Task: estimate the r2SCAN+rVV10 result for Fm-3m VN(100) on top of Fm-3m CaS(100).
Answer: shortest film–substrate distance 2.83 Å and interface dipole potential step ΔV 0.827 eV

Q: What does r2SCAN+rVV10 give for Fm-3m Pt(100) on top of Pm-3m RbHgF3(100)?
A: The shortest film–substrate distance is 2.12 Å and the interface dipole potential step ΔV is 0.439 eV.

Task: estimate the r2SCAN+rVV10 result for C2/m CuAl(001) on Fm-3m MgO(100).
Answer: shortest film–substrate distance 2.17 Å and interface dipole potential step ΔV 1.75 eV

Q: What does r2SCAN+rVV10 give for Im-3m Fe(111) on top of Fm-3m Co2FeAl(111), fit 2?
A: The shortest film–substrate distance is 2.40 Å.

Task: estimate the r2SCAN+rVV10 result for P-3m1 Ta2C(10-10) on top of Pnma SrCaGe(100).
Answer: shortest film–substrate distance 2.60 Å and interface dipole potential step ΔV 2.01 eV

Task: estimate the r2SCAN+rVV10 result for Fm-3m Rh2P(100) on top of Fm-3m CaO(100).
Answer: shortest film–substrate distance 2.37 Å and interface dipole potential step ΔV 2.58 eV

Task: estimate the r2SCAN+rVV10 result for Fm-3m Al(100) on top of Fd-3m C(100).
Answer: shortest film–substrate distance 1.96 Å

Q: What does r2SCAN+rVV10 give for P63/mmc Zn(0001) on top of F-43m BeS(110), fit 3?
A: The shortest film–substrate distance is 2.91 Å and the interface dipole potential step ΔV is 0.180 eV.

Q: What does r2SCAN+rVV10 give for R-3m Sb(0001) on I4/mmm PbF4(001)?
A: The shortest film–substrate distance is 1.93 Å and the interface dipole potential step ΔV is -4.22 eV.

Task: estimate the r2SCAN+rVV10 result for P4/mmm MnGa(001) on Pm-3m KTaO3(110), fit 2.
Answer: shortest film–substrate distance 2.02 Å

Q: What does r2SCAN+rVV10 give for P63/mmc Zr2InN(0001) on top of Fm-3m CaO(100)?
A: The shortest film–substrate distance is 2.11 Å and the interface dipole potential step ΔV is 3.33 eV.

Task: estimate the r2SCAN+rVV10 result for Fm-3m Au(111) on top of Fm-3m K2O(111).
Answer: shortest film–substrate distance 3.16 Å and interface dipole potential step ΔV 3.14 eV

Q: What does r2SCAN+rVV10 give for Fm-3m NdSe(100) on top of F-43m GaSb(110)?
A: The shortest film–substrate distance is 3.15 Å and the interface dipole potential step ΔV is -2.15 eV.

Q: What does r2SCAN+rVV10 give for Pm-3m ScPd3(100) on top of Ima2 Ba2In2O5(100)?
A: The shortest film–substrate distance is 1.87 Å and the interface dipole potential step ΔV is 0.394 eV.

Q: What does r2SCAN+rVV10 give for Pm-3m TmTl(110) on top of Fm-3m LiCl(100)?
A: The shortest film–substrate distance is 2.77 Å and the interface dipole potential step ΔV is 1.49 eV.

Task: estimate the r2SCAN+rVV10 result for Pm-3m PrCd(110) on top of F-43m BAs(110).
Answer: shortest film–substrate distance 2.53 Å and interface dipole potential step ΔV -1.70 eV

Task: estimate the r2SCAN+rVV10 result for Pm-3m TaIr3(100) on top of F-43m AlSb(100).
Answer: shortest film–substrate distance 2.44 Å and interface dipole potential step ΔV 0.551 eV

Task: estimate the r2SCAN+rVV10 result for Fm-3m Au(100) on Pm-3m CsPbCl3(100).
Answer: shortest film–substrate distance 2.85 Å and interface dipole potential step ΔV 0.576 eV

Task: estimate the r2SCAN+rVV10 result for Fm-3m Pd(100) on top of Fm-3m NaCl(100).
Answer: shortest film–substrate distance 2.56 Å and interface dipole potential step ΔV 1.85 eV

Q: What does r2SCAN+rVV10 give for P63/mmc Ti(10-11) on P4mm PbTiO3(100)?
A: The shortest film–substrate distance is 1.96 Å and the interface dipole potential step ΔV is 0.483 eV.

Q: What does r2SCAN+rVV10 give for I4/mmm In(110) on top of P-3m1 Rb2PtC2(10-10)?
A: The shortest film–substrate distance is 2.72 Å and the interface dipole potential step ΔV is 2.44 eV.

Q: What does r2SCAN+rVV10 give for I41/amd Sn(100) on top of F-43m ZnSe(110)?
A: The shortest film–substrate distance is 2.77 Å and the interface dipole potential step ΔV is -0.697 eV.

Task: estimate the r2SCAN+rVV10 result for P63/mmc C(0001) on top of P-3m1 MgBr2(0001).
Answer: shortest film–substrate distance 3.50 Å and interface dipole potential step ΔV -0.104 eV

Q: What does r2SCAN+rVV10 give for P42/mnm RuO2(100) on top of Pm-3m BaZrO3(100)?
A: The shortest film–substrate distance is 2.06 Å and the interface dipole potential step ΔV is 1.58 eV.